When a Zn interstitial defect in molybdenite (MoS2) (P63/mmc, no. 194) is calculated with DD-RSH-CAM (remark: a further charge may be stable; a lower state may be missing; this method missed its lab check), the max. stable charge state q is 2 e and the lowest thermodynamically stable charge state is 0.00 e.
We ran PBEsol ΔSCF on r2SCAN+rVV10 geometries on a C atom (in C3H6O2; bonded to 2 H and 2 C) of reacted EtCOOH (inserted into a surface Si-Si bond) on dimerized Si(100) (2×1) with a monolayer of Cl, one on each dimer atom (adsorption density 0.85 nm⁻²) (remark: not checked against measurements; other products may be lower) and found that its core-level C 1s binding-energy shift (relative to C bonded to 2 H and 2 C in gaseous EtCOOH) is -1.27 eV.
We ran LAK on r2SCAN geometries on interstitial H (charge 0; as H on metal; nearest metals Zn at 1.7 Å, In at 2.4 Å, Ga at 2.5 Å, Ga at 2.6 Å and In at 3.0 Å) in amorphous InGaZnO4 (cooled at 3 K/ps) (remark: not checked against measurements; a learned potential made the glass; this form is never the stable one in HSE06) and found that its standard deviation of the full EPR spectrum due to In, Ga and H hyperfine splittings is 20.9 mT, its standard deviation of the full EPR spectrum due to In, Ga and H hyperfine splittings excluding the largest-contributing nucleus is 12.1 mT and its spin participation ratio (as a fraction of a cell of about 170 atoms) is 0.033.
When one HCl molecule in SiO2 glass with six Si atoms per OH group (represented by Si36O75H6) (bottleneck geometry for a single cell: centre to nearest atom of the empty glass 0.68 Å, ring composition 10 Si and 10 O, shortest guest–glass separation H···O 1.56 Å) is calculated with PBE0-D3(BJ) on r2SCAN+rVV10 geometries (remark: not checked against measurements; the glass is a bond-switching model; the top is approximate, as no saddle converged), the overall permeation barrier along the optimal minimum-energy path (MEP) through the glass, referenced to the isolated gas species is 1.74 eV and the activation energy for diffusion, from the most stable site to the top of the easiest path through the glass is 2.17 eV.
We ran r2SCAN+rVV10 on antimony cluster (n = 3) on a bare TiN(100) substrate (adsorbed without reacting with the surface) (remark: this method missed its lab check) and found that its energy of the heaped or upright form less the flat-lying form is 1.18 eV.
When Sn on Hf's site next to a vacancy of O in monoclinic HfO2 (P21/c) (charge +1, spin 1/2, on the O site with 3 Hf at a mean 2.08 Å, about C1 symmetry, nucleus: O with 3 Hf at 2.06 to 2.09 Å, 3.54 Å from the atom with the most spin) is calculated with DFT-HSE06 (remark: this charge is never the stable one), the smallest-magnitude principal value of the ¹⁷O hyperfine tensor is -5.20 MHz, the ¹⁷O A-tensor eigenvalue of intermediate magnitude is -5.23 MHz, the principal component of A(¹⁷O) with the largest absolute value is -11.7 MHz and the core correction A1c to the ¹⁷O Fermi-contact hyperfine coupling is 1.56 MHz.
When the reaction C2H5* + H* → C2H6(g) (recombinative desorption) at two neighbouring top atoms (Ga-C2H5 and Ga-H) on otherwise H-terminated GaN(0001) (θ(H) = 3/4, in-plane cell area 1.05 nm²) is calculated with transition-state theory on rev-vdW-DF2//r2SCAN+rVV10 (remark: r2SCAN+rVV10 missed its lab check on barriers), the log10 k (k in s⁻¹) at 700 °C is 2.2, the log10 k (k in s⁻¹) at 900 °C is 4.1 and the log10 k (k in s⁻¹) at 1100 °C is 5.5.
When an In atom (bonded to 5 O; 3.42 Å from the defect) at an O vacancy (charge +2; the missing O was bonded to 3 In and 1 Ga; nearest metals In at 2.3 Å, In at 2.3 Å, Ga at 2.5 Å, In at 2.6 Å and In at 3.4 Å) in amorphous In-Ga-Zn oxide (In:Ga:Zn = 5:1:3) is calculated with DFT-r2SCAN (remark: not checked against measurements; a learned potential made the glass; without the cell's charged background, about 0.2 eV higher per unit of positive charge; with the core hole its sign may differ), the initial-state In 1s core-level binding energy shift relative to the In average in the defect-free film is 0.07 eV and the initial-state chemical shift of the In 1s XPS binding energy from the same atom's defect-free value is 0.15 eV.
We ran LAK + Landauer transport on the fcc Rh(111) / 4 atomic planes of fcc Ir(111) / fcc Rh(111) junction (bottom to top, strain up to 0.8%, close-packed rows parallel, leads aligned) (remark: the same calculation in r2SCAN missed its lab check on sharp joins of pure metals; an idealized interface; a lower structure may exist) and found that its areal resistance is 0.107 fΩ m², its mean reflection coefficient for electrons is 19.2 % and its ballistic Landauer conductance per unit area is 1.799 ×10¹⁵ S/m².
When Al(CH3)3 adsorbed on Al-terminated θ-CuAl2(001) precovered with 15.7 Al per nm² (1.46 nm² of surface per periodic cell) is calculated with rev-vdW-DF2 (remark: the surface itself rearranges; an adsorbed state may be short-lived), the net adsorbate charge (Bader partitioning of the electron density) is -0.24 e, the work-function difference between the surface with and without the adsorbate is -0.17 eV and the highest harmonic vibrational frequency of the adsorbate is 3019 cm-1.
We ran r2SCAN+rVV10 on one W atom on a free-standing 1H-MoTe2 monolayer with a top-bottom Te vacancy pair at the closest possible separation (remark: this method missed its lab check; the top is a crossing of two electronic states) and found that its relative energy of the permeation transition state (reference: isolated atom) is -5.11 eV, its transition-state energy of through-layer migration, bulk tungsten as reference is 3.24 eV and its ETS for penetration vs. adatom on the pristine sheet is -3.47 eV.
We ran r2SCAN with HSE06 band edges + a polaron self-interaction correction on substitutional Na on the Al site in B3 AlP (remark: such peaks were too low in GaN) and found that its emission peak energy for radiative electron capture in charge state -1 is 0.47 eV.
When a free-standing (011) film of 8 cation layers cut from monoclinic (P21/c) ZrO2 (with 1 HCl taken up on each face per 38 Å² cell) is calculated with one-shot HSE06 on r2SCAN+rVV10 orbitals and geometries (remark: this method missed its lab check; sensitive to the arrangement of H; the k-mesh can miss a band edge), the bulk-referenced ionization potential (average of the two surfaces) is 8.73 eV.
When adsorbed CH3C(N)(O)N on Cu(111) is calculated with r2SCAN+rVV10//rev-vdW-DF2 (remark: the same calculation in rev-vdW-DF2 missed its lab check), the formation energy relative to CH4(g), NH3(g), H2O(g) and H2(g) is 6.15 eV.
When CaAuGa (Pnma) (r2SCAN structure, axes b < a < c) is calculated with PBEsol + Boltzmann transport with a constant mean free path (remark: not checked against measurements), the orbital MR (B ⊥ I, Bλ = 100 T nm, three-axis average) is 3.0 %, the orbital MR (B ⊥ I, Bλ = 1000 T nm, three-axis average) is 54 %, the longitudinal orbital MR (three-axis average, field × mean free path = 100 T nm) is 1.3 % and the longitudinal orbital MR (three-axis average, field × mean free path = 1000 T nm) is 23 %.
When a F interstitial defect in ordered PbZr0.5Ti0.5O3 (R3m, no. 160) is calculated with DFT-r2SCAN, the QTAIM charge of the F atom with the defect in the -1 charge state is -0.80 e.